Computed values

Zn3Hg2CdTe6 [P31m] / DFT-PBEsol / G_Hill 17.47 GPa / Hill Young's modulus EH 46.36 GPa / maximum zone-centre vibrational frequency of the computational cell 173.9 cm^-1 / ΔE_mix vs. P3m1 CdZnTe2 and P3m1 HgZnTe2 0.609 meV atom⁻¹ / Voigt-Reuss-Hill Poisson ratio ν_VRH 0.327 / vL (polycrystal) 3.219 km s⁻¹
CuNi4Y2P3 [P-4m2], V_{P}⁰ (4-fold site), pure-element reservoirs, 40-atom supercell / hybrid DFT (HSE06) (remark: doubtful: it includes the strain energy of another functional's geometry) / ΔEf 3.80 eV
Al2BaSi2 [I4/mmm], (101) surface plane, d_slab = 8.0 Å / SOGGA / WF 4.16 eV
TaNb7AsP7 [P2], neutral Nb vacancy (site 3 of 5), 32-atom cell / rev-vdW-DF2 / electronic density of states near the Fermi level (within about 0.4 eV) 0.441 states/eV per atom
ReYbBa2O6 [Fm-3m], V_{Yb}⁰, pure-element reservoirs, 40-atom supercell / rev-vdW-DF2 (remark: doubtful: it includes the strain energy of another functional's geometry) / ΔEf 5.90 eV
Mo4C3 [R3m], V_{Mo}⁰ (site 1 of 4), Mo-rich limit, 28-atom supercell / DFT (r2SCAN) / ΔEf 2.51 eV
Cs3K2RbS6 [Imm2] / DFT (r2SCAN) / K0 14 GPa
KC [I4_1/acd], P_{C}, 1 of 16 replaced / hybrid DFT (HSE06) / substitution energy E_sub 0.60 eV
Sn2Co [I4/mcm], Mn_{Co}, 1 of 8 replaced / DFT (r2SCAN) (remark: doubtful) / electronic density of states near the Fermi level (within about 0.4 eV) 0.435 states/eV per atom / spin polarisation of the electronic states near the Fermi level -5.44 % / net spin magnetic moment per cell 2.795 Bohr magnetons / largest atomic spin magnetic moment 3.478 Bohr magnetons
wurtzstannite MnCu2GeS4, Cu_{Ge}⁰, calculated in a cell of 32 atoms / DFT (r2SCAN) / computed widest band gap in the vicinity of the Fermi level 0.456 eV / computed occupied-unoccupied gap 0.000 eV [lab value: undoped MnCu2GeS4 (Pmn21): band gap 1.9 eV]
Na4AgCl5 [R-3m] / PET-MAD-S 1.6 (machine-learned potential) / volume per atom 21.9 Å³ per atom
Sc4InBiO [P21/m], neutral Sc vacancy (site 3 of 3), 28-atom cell, from the pure elements / hybrid DFT (HSE06) (remark: doubtful: it includes the strain energy of another functional's geometry) / ΔEf 0.52 eV
Ti2FeO5 [P-1], V_{Ti}⁰, calculated in a cell of 32 atoms / DFT (r2SCAN) (remark: doubtful: two programs disagree under PBEsol) / net spin magnetic moment per cell 0.000 Bohr magnetons
WSr2O5 [C2] / HSE06+BSE / ground-state direct-exciton binding energy 1.906 eV / energy of the lowest optically active exciton 3.515 eV / BSE refractive index at 589 nm 1.980
Cd2Ga8P8SeS [Pm] / DFT-PBEsol / enthalpy of formation -0.41 eV per atom
ordered Ga0.5Al0.5Sb [I-42d], (110) surface plane, d_slab = 8.7 Å / hybrid DFT (HSE06) / surface energy σ 0.58 J/m^2
ordered Ga0.125Al0.875Sb0.25As0.75 [Pmm2] / DFT (r2SCAN) / enthalpy of formation -0.48 eV per atom
AlCrSe3 [P2_1/m], 2D sheet, number of layers: 2 / DFT (LDA) / electron affinity 5.02 eV
Pt2GdGe2 [P4/nmm], (100) surface plane, d_slab = 4.3 Å / DFT-PBEsol / computed E_gap 0.00 eV
Al4Cu3PtLa2 [C222], Pb_{Al} (site 2 of 3), 1 of 12 replaced / hybrid DFT (HSE06) / electronic density of states near the Fermi level (within about 0.4 eV) 0.507 states/eV per atom
Ga2PdSc3 [P4/mmm] / DFT (r2SCAN) / K0 95 GPa
PdRuO4 [Cmmm] / SevenNet-0 (machine-learned potential) / G_Hill 44.79 GPa / Hill Young's modulus EH 125.4 GPa / Voigt-Reuss-Hill Poisson ratio ν_VRH 0.400 / vL (polycrystal) 6.282 km s⁻¹ / transverse sound velocity vt of the polycrystalline aggregate 2.570 km s⁻¹ / elastic Debye temperature θD 388.5 K
SnPdScLi [F-43m], (110) surface plane, d_slab = 4.6 Å / DFT (LDA) / electron affinity 2.51 eV
TiGeO4 [P2_12_12], Ti_{Ge}⁰, pure-element reservoirs, 24-atom supercell / WC (remark: doubtful: it includes the strain energy of another functional's geometry) / ΔEf -4.22 eV